{"formula": "rhombohedral Ni₃Ge₂", "sg": "R3̄m", "case": "(0001)-oriented surface, t_film = 18.3 Å", "xc": "r2SCAN", "electron work function [eV]": 4.7}
{"formula": "orthorhombic WNiSi", "sg": "Pnma", "case": "(001)-oriented surface, t_film = 6.9 Å", "xc": "HSE06", "electron work function [eV]": 4.4}
{"formula": "Pd7ZnSb2As2", "sg": "I4/mmm", "case": "(100) surface, 8.0 Å film", "xc": "GAM", "electron work function [eV]": 4.3}
{"formula": "tetragonal Rh₃Cu₄", "sg": "I4/mmm", "case": "(110)-oriented surface, t_film = 9.4 Å", "xc": "SCAN+rVV10", "electron work function [eV]": 5.0}
{"formula": "cubic ZrRhAs", "sg": "F4̄3m", "case": "(110)-oriented surface, t_film = 6.4 Å", "xc": "PBEsol", "electron work function [eV]": 4.0}
{"formula": "hexagonal BaNi₃", "sg": "P6₃/mmc", "case": "(101̄0)-oriented surface, t_film = 10.6 Å", "xc": "HSE06", "remark": "doubtful", "electron work function [eV]": 2.8}
{"formula": "orthorhombic Hf₂NiC", "sg": "Cmcm", "case": "(110)-oriented surface, t_film = 16.4 Å", "xc": "HSE06", "electron work function [eV]": 3.3}
{"formula": "tetragonal BaSr₂In₃", "sg": "P4/mmm", "case": "(101)-oriented surface, t_film = 7.7 Å", "xc": "optB88-vdW", "electron work function [eV]": 3.1}